Calculations on InAl3Sb4 (Cm) with PBEsol yield a volume of 31 Å³ per atom.
With HSE06, we obtain for ordered Na0.5Li0.5BeAs (P-3m1) a volume of 17 Å³ per atom.
Calculations on ZnCuHf4 (P4/mcc) with PBEsol yield a volume of 18 Å³ per atom.
With PBEsol, we obtain for InAg2Ca (Fm-3m) a volume of 21 Å³ per atom.